## a-InGaZnO4 (cooling rate 270 K/ps), Ga atom (with a share of the trapped electrons; neighbours O at 1.87, 1.91 and 1.91 Å; nearest metal In at 2.88 Å; 1.59 Å from the defect) at an O vacancy (charge 0; the missing O was bonded to 2 In, 1 Ga and 1 Zn; nearest metals Ga at 1.6 Å, In at 1.9 Å, Zn at 2.0 Å, In at 2.3 Å and In at 3.6 Å)
LAK on r2SCAN geometries results
remark: such values missed their lab check; a learned potential made the glass
⁷¹Ga quadrupole coupling C_Q (eQV_zz/h): 14.8 MHz
η (EFG): 0.68